First-principles data

gas-phase dissociative electron attachment e⁻ + InMe2(NH3) → InMe(NH3) + CH3⁻ / PBE0-D3(BJ)//ωB97X-D3(BJ) (remark: not checked against measurements) / thermodynamic threshold energy at 0 K: 1.34 eV
the gas-phase dissociative electron attachment e⁻ + PtH2 → PtH⁻ + H / CCSD(T)//ωB97X-D3(BJ) (remark: not checked against measurements) / thermodynamic threshold energy at 0 K: 1.58 eV
dissociative electron ionisation of an isolated GeH(OH) molecule into Ge(OH)⁺, atomic hydrogen and 2 outgoing electrons / ωB97M-V//ωB97X-D3(BJ) (remark: not checked against measurements) / thermodynamic threshold energy at 0 K: 9.62 eV
gas-phase dissociative ionization e⁻ + Cu(NMe2)2 → Cu(NMe2)⁺ + NMe2 + 2 e⁻ / r2SCAN-D4//ωB97X-D3(BJ) (remark: not checked against measurements; a structure keeps a stray imaginary mode) / thermodynamic threshold energy at 0 K: 9.75 eV
dissociative electron ionisation of an isolated MnF3 molecule into MnF2⁺, atomic fluorine and 2 outgoing electrons / PBE0-D3(BJ)//ωB97X-D3(BJ) (remark: not checked against measurements) / thermodynamic threshold energy at 0 K: 14.17 eV
the gas-phase dissociative electron attachment e⁻ + GaH2(NH3) → GaH(NH3) + H⁻ / r2SCAN-D4//ωB97X-D3(BJ) (remark: not checked against measurements) / thermodynamic threshold energy at 0 K: 1.46 eV
MnI⁻ formation from gaseous MnI(CO) by electron-induced dipolar dissociation with loss of CO⁺ / CCSD(T)//ωB97X-D3(BJ) (remark: not checked against measurements; spin-contaminated) / thermodynamic threshold energy at 0 K: 12.80 eV
electron-induced cleavage of a free W(CO)5(N2) molecule into neutral W(CO)4(N2), the CO⁺ fragment ion and 2 outgoing electrons / r2SCAN-D4//ωB97X-D3(BJ) (remark: not checked against measurements) / thermodynamic threshold energy at 0 K: 15.86 eV
gas-phase dissociative ionization e⁻ + ZnH(hmds) → Zn(hmds)⁺ + H + 2 e⁻, hmds: bis(trimethylsilyl)amido / ωB97M-V//ωB97X-D3(BJ) (remark: not checked against measurements) / thermodynamic threshold energy at 0 K: 10.82 eV
gas-phase dissociative electron attachment e⁻ + SiH3(CH2tBu) → SiH3⁻ + CH2tBu / r2SCAN-D4//ωB97X-D3(BJ) (remark: not checked against measurements) / thermodynamic threshold energy at 0 K: 2.01 eV
the gas-phase dissociative ionization e⁻ + SiMe2(OSiMe3)2 → SiMe2(OSiMe3) + OSiMe3⁺ (rearranged) + 2 e⁻, parent molecule: octamethyltrisiloxane / PBE0-D3(BJ)//ωB97X-D3(BJ) (remark: not checked against measurements) / thermodynamic threshold energy at 0 K: 11.84 eV
dissociative electron attachment to gas-phase SiClBrI2 yielding I⁻ and SiClBrI / B2GP-PLYP-D3(BJ)//ωB97X-D3(BJ) (remark: not checked against measurements) / thermodynamic threshold energy at 0 K: 0.02 eV
the gas-phase ion-pair formation e⁻ + HfEt(NMe2) → Hf(NMe2)⁺ + C2H5⁻ + e⁻ / PBE0-D3(BJ)//ωB97X-D3(BJ) (remark: not checked against measurements; the spin-orbit correction may lower a closed shell slightly too much) / thermodynamic threshold energy at 0 K: 9.01 eV
production of OH⁻ plus TiCl(OH) by dissociative attachment of a free electron to vapor-phase TiCl(OH)2 / ωB97M-V//ωB97X-D3(BJ) (remark: not checked against measurements) / thermodynamic threshold energy at 0 K: 3.28 eV
the gas-phase ion-pair formation e⁻ + Ru(Me-amd)(CO)2 → Ru(Me-amd)(CO)⁻ + CO⁺ + e⁻, Me-amd: N,N'-dimethylacetamidinato / ωB97M-V//ωB97X-D3(BJ) (remark: not checked against measurements) / thermodynamic threshold energy at 0 K: 15.43 eV
gas-phase dissociative electron attachment e⁻ + As(vinyl) → As + C2H3⁻ / B2GP-PLYP-D3(BJ)//ωB97X-D3(BJ) (remark: not checked against measurements) / thermodynamic threshold energy at 0 K: 2.23 eV
gas-phase ion-pair dissociation e⁻ + AgCl(C2H4) → Ag(C2H4)⁺ + Cl⁻ + e⁻ / CCSD(T)//ωB97X-D3(BJ) (remark: not checked against measurements) / thermodynamic threshold energy at 0 K: 6.75 eV
gas-phase dissociative ionization e⁻ + IrCp(CO)(PF3) → Ir(CO)(PF3) + Cp⁺ + 2 e⁻ / PBE0-D3(BJ)//ωB97X-D3(BJ) (remark: not checked against measurements) / thermodynamic threshold energy at 0 K: 12.57 eV
gas-phase dissociative ionization e⁻ + P(tBu)Cl2 → P(tBu)Cl⁺ + Cl + 2 e⁻ / r2SCAN-D4//ωB97X-D3(BJ) (remark: not checked against measurements) / thermodynamic threshold energy at 0 K: 11.23 eV
gas-phase dissociative ionization e⁻ + Ta(NtBu)(OH) → Ta(NtBu)⁺ + OH + 2 e⁻ / B2GP-PLYP-D3(BJ)//ωB97X-D3(BJ) (remark: not checked against measurements; a ground state's spin is unsure) / thermodynamic threshold energy at 0 K: 11.84 eV
the gas-phase dissociative electron attachment e⁻ + CoHCl2 → CoHCl + Cl⁻ / PBE0-D3(BJ)//ωB97X-D3(BJ) (remark: not checked against measurements) / thermodynamic threshold energy at 0 K: -0.78 eV
gas-phase dissociative ionization e⁻ + RhCp(CO)(SMe2) → RhCp(CO)⁺ + Me2S + 2 e⁻ / PBE0-D3(BJ)//ωB97X-D3(BJ) (remark: not checked against measurements) / thermodynamic threshold energy at 0 K: 8.57 eV
gas-phase dissociative ionization e⁻ + SnH2(py) → SnH(py) + H⁺ + 2 e⁻, py: pyridine / r2SCAN-D4//ωB97X-D3(BJ) (remark: not checked against measurements) / thermodynamic threshold energy at 0 K: 16.16 eV
gas-phase ion-pair formation e⁻ + HfEtCl → HfCl⁺ + C2H5⁻ + e⁻ / ωB97M-V//ωB97X-D3(BJ) (remark: not checked against measurements; the spin-orbit correction may lower a closed shell slightly too much; spin-contaminated) / thermodynamic threshold energy at 0 K: 10.13 eV